When a neutral molybdenum antisite on the tungsten site (Mo_W) in ordered W0.5Mo0.5Si2 [C2/m, no. 12] (36-atom cell, chemical potentials of the pure elements) is calculated with rSCAN (remark: doubtful: it includes the strain energy of another functional's geometry), the ΔE_f is -0.5 eV.

We ran PET-OMat-S (machine-learned potential) on neutral hydrogen at an interstitial site (H_i) in B2Mg3O6 [Pnnm, no. 58] (44-atom cell, chemical potentials of the pure elements) and found that its ΔE_f is 1.7 eV.

We ran DFT-PBE on a neutral native lead interstitial (Pb_i) in Ge6PbSi4Sn [Pm, no. 6] (24-atom cell, chemical potentials of the pure elements) and found that its ΔE_f is 3.2 eV.

We ran DFT-PBEsol on neutral fluorine at an interstitial site (F_i) in CdTe3Zn2 [P3m1, no. 156] (24-atom cell, chemical potentials of the pure elements) and found that its ΔE_f is -1.9 eV.

We ran PET-OMat-S+D3(BJ) (machine-learned potential) on a neutral calcium vacancy (V_Ca) in scheelite-type CaO4Se (24-atom cell, chemical potentials of the pure elements) and found that its ΔE_f is 11.2 eV.

When a neutral Si-on-Ni antisite (site 1 of 2) in CoNi3Si8 [Cmmm] (24-atom cell, from the pure elements) is calculated with SevenNet-0 (machine-learned potential), the ΔE_f is 2.5 eV.

When a neutral tellurium antisite on the selenium site (Te_Se) in a sheet of InSbSeTe2 (35-atom cell, chemical potentials of the pure elements) is calculated with DFT (LDA) (remark: doubtful: it includes the strain energy of another functional's geometry), the ΔE_f is 0.4 eV.

We ran DFT-PBEsol on a neutral magnesium vacancy (V_Mg) (11-fold site) in AsBiLi2Mg2 [Pmm2, no. 25] (36-atom cell, chemical potentials of the pure elements) (remark: doubtful) and found that its ΔE_f is 1.3 eV.

We ran PBE+D3(BJ) on a neutral tellurium vacancy (V_Te) (site 4 of 4) in Mg2SeTe4Zn3 [Cm, no. 8] (30-atom cell, chemical potentials of the pure elements) (remark: doubtful: it includes the strain energy of another functional's geometry) and found that its ΔE_f is 3.4 eV.

We ran PBE+D3(BJ) on a neutral germanium vacancy (V_Ge) in ordered Ge0.25Sn0.75 [P2/m, no. 10] (supercell size: 32 atoms, chemical potential limit: Sn-rich) (remark: doubtful: it includes the strain energy of another functional's geometry) and found that its ΔE_f is 0.3 eV.

We ran revPBE on a neutral indium antisite on the scandium site (In_Sc) (site 3 of 3) in InN7Sc6 [Immm, no. 71] (28-atom cell, chemical potentials of the pure elements) (remark: doubtful: it includes the strain energy of another functional's geometry) and found that its ΔE_f is 4.8 eV.

When a neutral selenium vacancy (V_Se) (site 3 of 3) in ordered InSe0.75S0.25 [P3m1, no. 156] (32-atom cell, chemical potentials of the pure elements) is calculated with rSCAN (remark: doubtful: it includes the strain energy of another functional's geometry), the ΔE_f is 2.5 eV.

When a neutral tungsten vacancy (V_W) in Cl6Rb2W [Fm-3m, no. 225] (36-atom cell, chemical potentials of the pure elements) is calculated with PET-OMAD-S (machine-learned potential), the ΔE_f is 3.0 eV.

We ran RPBE on a neutral silicon vacancy (V_Si) in Ge2N4Si [Cc, no. 9] (28-atom cell, chemical potentials of the pure elements) (remark: doubtful: it includes the strain energy of another functional's geometry) and found that its ΔE_f is 9.2 eV.

We ran PBE+D3(BJ) on a neutral selenium vacancy (V_Se) (next to 3 Ta) in MoSe4Ta [P-6m2, no. 187] (24-atom cell, chemical potentials of the pure elements) and found that its ΔE_f is 2.9 eV.

When a neutral Zr vacancy in HfZrO4 [P-4m2] (24-atom cell, from the pure elements) is calculated with SevenNet-0 (machine-learned potential), the ΔE_f is 15.3 eV.

When a neutral silicon antisite on the carbon site (Si_C) in 2H-CSi ((0001) biaxial strain ε = +1.5%, 36-atom cell, C-rich limit) is calculated with PET-OMAD-S (machine-learned potential), the ΔE_f is 3.9 eV.

When a neutral silicon vacancy (V_Si) in ε-FeSi (supercell size: 32 atoms, chemical potential limit: Fe-rich) is calculated with PET-OMat-S (machine-learned potential), the ΔE_f is 2.0 eV.

We ran DFT-PBEsol on a neutral chlorine vacancy (V_Cl) in ClK [Immm, no. 71] ((110) biaxial strain ε = -1%, 32-atom cell, Cl-rich limit) and found that its ΔE_f is 4.5 eV.

We ran PBE+D3(BJ) on a neutral indium vacancy (V_In) (site 2 of 2) in Ga2In2SSe3 [P3m1, no. 156] (32-atom cell, chemical potentials of the pure elements) (remark: doubtful) and found that its ΔE_f is 2.5 eV.

We ran DFT-PBEsol on a neutral barium vacancy (V_Ba) in a sheet of BaF4Sn (24-atom cell, chemical potentials of the pure elements) (remark: doubtful) and found that its ΔE_f is 9.4 eV.

We ran MACE-MPA-0 (machine-learned potential) on a neutral germanium vacancy (V_Ge) (next to 1 Ge and 3 Si) in ordered Ge0.375Si0.625 [Cm, no. 8] (supercell size: 32 atoms, chemical potential limit: Ge-rich) and found that its ΔE_f is 2.6 eV.

When a neutral arsenic vacancy (V_As) (site 4 of 5) in ordered Ga0.8Al0.2As [R3m, no. 160] (30-atom cell, chemical potentials of the pure elements) is calculated with DFT-PBE, the ΔE_f is 3.1 eV.

When a neutral O interstitial in TaNb2N3 [P-6m2] (under +1.5% of biaxial strain in the (0001) plane, 24-atom cell, from the pure elements) is calculated with DFT-PBEsol, the ΔE_f is 0.1 eV.

When a neutral oxygen vacancy (V_O) (next to 2 Ti) in Ba3O9Ti2Zr [P-3m1, no. 164] (30-atom cell, chemical potentials of the pure elements) is calculated with MACE-MPA-0 (machine-learned potential), the ΔE_f is 4.9 eV.

When a neutral strontium vacancy (V_Sr) in tausonite (O3SrTi) (40-atom cell, chemical potentials of the pure elements) is calculated with DFT-PBEsol, the ΔE_f is 8.8 eV.

When a neutral gallium antisite on the selenium site (Ga_Se) in ordered GaSe0.25S0.75 [P3m1, no. 156] (in-plane strain: -0.8% biaxial, plane: (0001), cell size: 32 atoms, μ_i = μ_i(pure element)) is calculated with rev-vdW-DF2, the ΔE_f is 2.7 eV.

We ran DFT-PBEsol on a neutral nitrogen vacancy (V_N) in osbornite (NTi) (supercell size: 32 atoms, chemical potential limit: N-rich) (remark: doubtful) and found that its ΔE_f is 2.9 eV.

When a neutral S vacancy (site 2 of 3) in Mo2S3Se [P3m1] (24-atom cell, from the pure elements) is calculated with DFT (LDA) (remark: doubtful: it includes the strain energy of another functional's geometry), the ΔE_f is 3.6 eV.

When a neutral molybdenum vacancy (V_Mo) in MoN4Ta2W [P-6m2, no. 187] (32-atom cell, chemical potentials of the pure elements) is calculated with DFT (LDA) (remark: doubtful: it includes the strain energy of another functional's geometry), the ΔE_f is 2.9 eV.

We ran DFT-PBEsol on a neutral zinc antisite on the cadmium site (Zn_Cd) (site 2 of 2) in Cd2MgS5Zn2 [Cm, no. 8] (30-atom cell, chemical potentials of the pure elements) and found that its ΔE_f is -0.5 eV.

When a neutral zirconium vacancy (V_Zr) in anatase-type O2Zr (supercell size: 30 atoms, chemical potential limit: Zr-rich) is calculated with DFT (r2SCAN) (remark: doubtful: it includes the strain energy of another functional's geometry), the ΔE_f is 18.6 eV.